At the hybrid DFT (HSE06) level, monoclinic Al₂₀Ga₆NiNa₂O₄₁ in Cm, monoclinic shows a calculated bandgap energy of 4.50 eV.